First-principles data

Task: estimate the r²SCAN+rVV10 result for SiMe3(NEt2) adsorbed on 4H-SiC(0001), with one OH on each top Si atom (adsorbed as the whole molecule, 1.02 per square nanometre) (remark: an idealized termination).
Answer: sum of the net atomic Bader charges over the adsorbate 0.02 e and vacuum energy level shift on adsorption -0.08 eV

Q: What does rev-vdW-DF2 give for nickel adatom on the silicon-terminated NiSi2(111) surface?
A: The Bader net charge Q_ads is -0.28 e, the Δφ on adsorption at 1.15 nm² per adsorbate is -0.03 eV and the highest-frequency harmonic mode of the adsorbate is 217 1/cm.

Q: What does r²SCAN+rVV10 give for HfCp2Cl2 adsorbed on amorphous Si2N2O with 1.7 NH2, 3.4 OH and 3.4 NH per nm² (adsorbed as the whole molecule, 0.85 per square nanometre) (remark: one small patch, and a learned potential made the glass; the surface is metastable, as it has a lower form)?
A: The sum of the net atomic Bader charges over the adsorbate is 0.02 e and the vacuum energy level shift on adsorption is 0.54 eV.

Q: What does r²SCAN+rVV10 give for NEt3 adsorbed on Mo(110), with half a layer of O in threefold hollows (2×1) (adsorbed as the whole molecule, 0.89 per square nanometre)?
A: The sum of the net atomic Bader charges over the adsorbate is 0.09 e and the adsorbate-induced work function change is -0.95 eV.

Task: estimate the rev-vdW-DF2 result for SiF2I/CoSi2(110) with mixed Co/Si termination (remark: some starts fell apart, so it may be short-lived).
Answer: Bader net charge Q_ads -0.06 e, Δφ on adsorption at 1.21 nm² per adsorbate 0.30 eV and highest-frequency harmonic mode of the adsorbate 848 1/cm

Q: What does r²SCAN+rVV10 give for AlMe3 adsorbed on fluorinated wurtzite ZnO(0001), with 5.6 bridging F per nm² (coverage 0.92 per nm², intact) (remark: the slab has an unscreened polarization field; at best metastable, as a reacted form is lower in r2SCAN+rVV10; a bond of the surface opens)?
A: The sum of the net atomic Bader charges over the adsorbate is 0.28 e and the vacuum energy level shift on adsorption is -0.23 eV.

Task: estimate the r²SCAN+rVV10 result for HfCp(NMe2)3 adsorbed on TiN(111), with a full layer of NH in the places of the next N (coverage 0.68 per nm², intact) (remark: an idealized termination).
Answer: sum of the net atomic Bader charges over the adsorbate 0.00 e and adsorbate-induced work function change 0.04 eV

Q: What does r²SCAN+rVV10 give for AlMeCl2 adsorbed on bare NiAl(110) (adsorbed as the whole molecule, 1.08 per square nanometre)?
A: The sum of the net atomic Bader charges over the adsorbate is -0.22 e and the adsorbate-induced work function change is 0.12 eV.

Task: estimate the rev-vdW-DF2 result for CH3C(CH2)NCCH adsorbed on Co/Si-terminated CoSi(100).
Answer: Bader net charge Q_ads -0.92 e, Δφ on adsorption at 1.17 nm² per adsorbate -0.41 eV and highest-frequency harmonic mode of the adsorbate 3095 1/cm

Q: What does r²SCAN+rVV10 give for Sn(NMe2)4 adsorbed on fluorinated β-Ga2O3(010), with 2.9 terminal F and 8.7 bridging F per nm² (coverage 0.73 per nm², intact) (remark: the surface is metastable, as it has a lower form)?
A: The sum of the net atomic Bader charges over the adsorbate is 0.46 e and the vacuum energy level shift on adsorption is -1.51 eV.

Q: What does r²SCAN+rVV10 give for trisilylamine adsorbed on Ru(0001), with a quarter layer of O in hcp hollows (2×2) (coverage 0.99 per nm², intact) (remark: at best metastable, as a reacted form is lower in r2SCAN+rVV10)?
A: The sum of the net atomic Bader charges over the adsorbate is 0.19 e and the adsorbate-induced work function change is -0.86 eV.

Q: What does rev-vdW-DF2 give for Mo(CH3C(CH2)(CH3)N) adsorbed on Si-terminated tetragonal MoSi2(112)?
A: The Bader net charge Q_ads is -0.38 e, the Δφ on adsorption at 1.24 nm² per adsorbate is -0.24 eV and the highest-frequency harmonic mode of the adsorbate is 3022 1/cm.

Q: What does r²SCAN+rVV10 give for NH3/TiO2-terminated tetragonal SrTiO3(001) (clean) (adsorbed as the whole molecule, 0.83 per square nanometre) (remark: the real surface's reconstruction is left out)?
A: The sum of the net atomic Bader charges over the adsorbate is 0.10 e and the vacuum energy level shift on adsorption is -0.78 eV.

Task: estimate the rev-vdW-DF2 result for Al(Me-amd)(C2H5) on CoAl(110), mixed Al/Co termination (Me-amd: N,N'-dimethylacetamidinate).
Answer: Bader net charge Q_ads 0.54 e, Δφ on adsorption at 0.91 nm² per adsorbate -1.23 eV and highest-frequency harmonic mode of the adsorbate 3037 1/cm

Task: estimate the rev-vdW-DF2 result for RhO(EtCp) adsorbed on Rh(111).
Answer: Bader net charge Q_ads -0.27 e, Δφ on adsorption at 1.01 nm² per adsorbate -1.24 eV and highest-frequency harmonic mode of the adsorbate 3154 1/cm

Task: estimate the rev-vdW-DF2 result for cyclo[CH(SiH)CHCHCHCH] adsorbed on Si-terminated C49-TiSi2(021) (axes a < c < b).
Answer: Bader net charge Q_ads -0.98 e, Δφ on adsorption at 1.36 nm² per adsorbate -0.54 eV and highest-frequency harmonic mode of the adsorbate 3114 1/cm

Task: estimate the rev-vdW-DF2 result for SiFCH3 adsorbed on Si-terminated PtSi(011) (axes b < a < c).
Answer: Bader net charge Q_ads 0.21 e, Δφ on adsorption at 1.58 nm² per adsorbate -0.11 eV and highest-frequency harmonic mode of the adsorbate 3034 1/cm

Task: estimate the r²SCAN+rVV10 result for TiCl4 on clean GaSb(110) (adsorbed as the whole molecule, 0.63 per square nanometre).
Answer: sum of the net atomic Bader charges over the adsorbate -0.31 e and vacuum energy level shift on adsorption 0.23 eV

Task: estimate the r²SCAN+rVV10 result for SiH2(NHtBu)2 adsorbed on hydroxylated monoclinic HfO2(-111), with 2.3 terminal OH and 2.3 bridging OH per nm² (coverage 0.76 per nm², intact).
Answer: sum of the net atomic Bader charges over the adsorbate 0.22 e and vacuum energy level shift on adsorption -0.44 eV

Q: What does r²SCAN+rVV10 give for TiCl4 on clean Pd(111) (adsorbed as the whole molecule, 0.95 per square nanometre)?
A: The sum of the net atomic Bader charges over the adsorbate is -0.32 e and the adsorbate-induced work function change is 0.14 eV.

Q: What does r²SCAN+rVV10 give for clean p(2×2) Si(100) with tilted (buckled) surface dimers and adsorbed OH (adsorbed as the whole molecule, 0.85 per square nanometre)?
A: The sum of the net atomic Bader charges over the adsorbate is -0.83 e, the vacuum energy level shift on adsorption is -0.15 eV and the adsorbate magnetic moment, Hirshfeld spin analysis, magnitude is 0.00 Bohr magnetons.

Task: estimate the rev-vdW-DF2 result for SiICH2CHCH2 on Si-terminated RhSi(011) (MnP prototype, axes b < a < c).
Answer: Bader net charge Q_ads -0.70 e, Δφ on adsorption at 1.58 nm² per adsorbate -0.30 eV and highest-frequency harmonic mode of the adsorbate 2973 1/cm

Task: estimate the r²SCAN+rVV10 result for SF6 over Ir(111) partly covered by a (2×2) O adlayer of one-quarter monolayer in fcc threefold hollows (adsorbed as the whole molecule, 0.98 per square nanometre).
Answer: sum of the net atomic Bader charges over the adsorbate -0.03 e and adsorbate-induced work function change -0.16 eV

Task: estimate the r²SCAN+rVV10 result for adsorbed SiCl4 on a bare monoclinic ZrO2 (001) surface (adsorbed as the whole molecule, 0.93 per square nanometre) (remark: the surface is metastable, as it has a lower form; at best metastable, as a reacted form is lower in r2SCAN+rVV10).
Answer: sum of the net atomic Bader charges over the adsorbate 0.09 e and vacuum energy level shift on adsorption 0.50 eV

Q: What does rev-vdW-DF2 give for CHCHCCHCH adsorption on Ni-terminated δ-Ni2Si(100), axes ordered b < a < c?
A: The Bader net charge Q_ads is -1.36 e, the Δφ on adsorption at 1.05 nm² per adsorbate is -0.57 eV and the highest-frequency harmonic mode of the adsorbate is 3019 1/cm.

Task: estimate the rev-vdW-DF2 result for Ta(C2H4)F4 adsorbed on Al-terminated Al3Ta(110) (remark: some starts fell apart, so it may be short-lived).
Answer: Bader net charge Q_ads -2.04 e, Δφ on adsorption at 1.4 nm² per adsorbate 0.63 eV and highest-frequency harmonic mode of the adsorbate 3042 1/cm

Q: What does r²SCAN+rVV10 give for GaMe3 adsorbed on β-Si3N4(0001) with 6.0 F and 6.0 NH per nm² (coverage 0.67 per nm², intact)?
A: The sum of the net atomic Bader charges over the adsorbate is 0.02 e and the vacuum energy level shift on adsorption is 0.11 eV.

Q: What does rev-vdW-DF2 give for C2H5 adsorbed on Ni(111)?
A: The Bader net charge Q_ads is -0.25 e, the Δφ on adsorption at 0.85 nm² per adsorbate is -0.63 eV and the highest-frequency harmonic mode of the adsorbate is 3011 1/cm.

Task: estimate the rev-vdW-DF2 result for CH2NCH/HfN(100) with mixed Hf/N termination (remark: the program warned about an electronic state).
Answer: Bader net charge Q_ads -1.26 e, Δφ on adsorption at 1.03 nm² per adsorbate 0.55 eV and highest-frequency harmonic mode of the adsorbate 2949 1/cm

Q: What does rev-vdW-DF2 give for atomic H adsorbed on Ni/Si-terminated NiSi(111) precovered with 1.9 acac per nm² (1.54 nm² cell, acac: acetylacetonate)?
A: The Bader net charge Q_ads is -0.64 e, the change in work function due to adsorption is 0.00 eV and the highest-frequency harmonic mode of the adsorbate is 2006 1/cm.

Q: What does rev-vdW-DF2 give for MoO(NH)(OH)(ads) on β-Mo2N(001) (Mo/N-term.)?
A: The Bader net charge Q_ads is -1.05 e, the Δφ on adsorption at 1.08 nm² per adsorbate is -0.32 eV and the highest-frequency harmonic mode of the adsorbate is 3624 1/cm.

Task: estimate the rev-vdW-DF2 result for adsorbed Ru(CH3)F4 on Al-terminated RuAl(100).
Answer: Bader net charge Q_ads -2.89 e, Δφ on adsorption at 1.07 nm² per adsorbate 1.33 eV and highest-frequency harmonic mode of the adsorbate 3016 1/cm